First-principles data

## ScY$_2$AlO$_6$ [#146]
LDA results
remark: doubtful
harmonic mean of the directional hole effective masses: 1.970 m_e

## Ba$_4$GaTaO$_8$ [#12], ε = +3.6% along [100], all other strain components zero
PBEsol results
remark: doubtful
harmonic mean of the directional hole effective masses: 3.803 m_e

## ordered Hf$_{0.2}$Zr$_{0.8}$O$_2$ [#139], -0.75% (001) biaxial strain
SCAN results
harmonic mean of the directional hole effective masses: 0.725 m_e

## yttrium orthotantalate [#4]
PBE results
harmonic mean of the directional hole effective masses: 1.702 m_e

## La$_3$AlO$_6$ [#148]
SCAN results
remark: doubtful
harmonic mean of the directional hole effective masses: 2.422 m_e

## WMoS4 [P-6m2]
rev-vdW-DF2 results
remark: doubtful: two programs disagree under rev-vdW-DF2
harmonic mean of the directional hole effective masses: 0.735 m_e

## 8H-carborundum, +0.75% (0001) biaxial strain
GFN1-xTB (tight binding) results
harmonic mean of the directional hole effective masses: 0.890 m_e
E$_{strained}$ − E$_{unstrained}$: 1.931 meV/atom
mean in-plane stress σ$_∥$ (positive = tensile): 3.607 GPa
measured: unstrained SiC (phase not stated): hole mass 1 m_e (mean value)

## ordered MoS$_{1.5}$Se$_{0.5}$, freestanding sheet
GFN1-xTB (tight binding) results
harmonic mean of the directional hole effective masses: 1.310 m_e

## lithium nitrate [#160]
rVV10 results
harmonic mean of the directional hole effective masses: 1.976 m_e

## InGaSe3 [Cm]
LDA results
harmonic mean of the directional hole effective masses: 0.648 m_e

## Bi$_2$FeInO$_6$ [#146]
PBE results
remark: doubtful
harmonic mean of the directional hole effective masses: 1.997 m_e

## ordered Hf$_{0.25}$Zr$_{0.5}$Ti$_{0.25}$O$_2$ [#8]
r2SCAN results
harmonic mean of the directional hole effective masses: 3.403 m_e

## Ni3TeO6 [R3], -3% biaxial strain in the (0001) plane, other dimensions held
PBEsol results
remark: doubtful: the gap is so narrow that the bands may be inverted
harmonic mean of the directional hole effective masses: 2.520 m_e

## ordered Mo$_{0.5}$W$_{0.5}$SSe [#187]
PBE results
harmonic mean of the directional hole effective masses: 0.755 m_e

## LiCuCl$_2$ [#166], external pressure of 6 GPa
LDA results
harmonic mean of the directional hole effective masses: 1.362 m_e

## Na$_3$OCl [#221], (111) in-plane biaxial strain of +2%, no out-of-plane cell relaxation
TASK results
harmonic mean of the directional hole effective masses: 3.676 m_e